Computed values

O₈Si₃Ti (space group Immm) by PBE0 (remark: doubtful: it includes the strain energy of another functional's geometry) -> formation energy referenced to the P42/mnm phases of TiO₂ and SiO₂ 74.13 meV atom⁻¹
O₈SiTi₃ (space group Immm) by PBE (remark: doubtful: it includes the strain energy of another functional's geometry) -> formation energy referenced to the P42/mnm phases of TiO₂ and SiO₂ 39.89 meV atom⁻¹
O₄SiTi (space group I4₁md) by MACE-MPA-0+D3(BJ) (machine-learned potential) (remark: doubtful: the cell and its end members may not have kept one structure) -> formation energy referenced to the P42/mnm phases of TiO₂ and SiO₂ 54.57 meV atom⁻¹